First-principles data

Sn<sub>5</sub>Ge<sub>2</sub>Si<sub>3</sub> [R3m] (external pressure of 1 GPa) was studied in DFT-PBEsol, where its lattice constant a equals 4.212 angstrom, its c equals 52.90 angstrom, its density equals 5.045 g cm⁻³, its mean NN distance equals 2.557 angstrom, its minimum distance from Ge to its nearest neighbors equals 2.537 angstrom and its longest center-to-vertex distance in the Ge coordination polyhedron equals 2.644 angstrom. Zr3Te2Se [R32] was studied in rMS-RPBEl, where its computed band gap E<sub>g</sub> equals 0.0 eV. Within DFT-PBEsol, B20 PtAl [P2<sub>1</sub>3] (+2.4% [111] uniaxial strain) is found to have an atomic volume of 15 Å³ per atom. SrMgNI [P-3m1] was studied in PET-MAD-S 1.6 (machine-learned potential), where its formation energy per atom equals -1.0 eV atom⁻¹. Within DFT (LDA), Ti3Mo2Ni [P4/mmm] is found to have a formation energy per atom of -0.2 eV atom⁻¹. Within DFT-HSE06, Lu<sub>3</sub>Zn<sub>2</sub>Ga [P4/mmm] is found to have a formation energy per atom of -0.4 eV atom⁻¹. Within MACE-MPA-0 (machine-learned potential), Rh<sub>4</sub>AgLi [Pmmm] (sheared by +3.6% between the [010] and [001] axes) is found to have a lowest zone-center optical phonon frequency (negative if imaginary) of 64.00 cm^-1. yttrium orthoaluminate [P3m1] was studied in GAM, where its ε<sub>s</sub> equals 11. As measured, YAlO3 (Pnma) has a static permittivity of 16 (300 K, at 10 GHz). Li<sub>2</sub>GeSe<sub>3</sub> [Imm2] was studied in mBJ, where its directional harmonic mean hole mass ⟨1/m<sub>h</sub>*⟩⁻¹ equals 1.082 m_0. Within DFT (LDA), ZrTa<sub>2</sub>C [P6<sub>3</sub>/mmc] is found to have an electronic density of states near the Fermi level (within about 0.2 eV) of 1.046 states/eV per atom. Al<sub>4</sub>TiSnO<sub>10</sub> [Amm2] was studied in DFT-r2SCAN (remark: without LO-TO splitting), where its top zone-centre optical mode equals 884 cm^-1. ZrNb<sub>4</sub> [C2/m] (using the TiNb<sub>4</sub> cell parameters) was studied in HSEsol, where its electronic density of states near the Fermi level (within about 0.2 eV) equals 1.137 states/eV per atom.